DFT results

triclinic Ir4Pt4CuNi5 [P-1, no. 2] by HISS (remark: doubtful: it includes the strain energy of another functional's geometry) → formation energy referenced to the C2/m phases of Ir2Pt2Cu3 and Ir2Pt2Ni3 19.34 meV atom⁻¹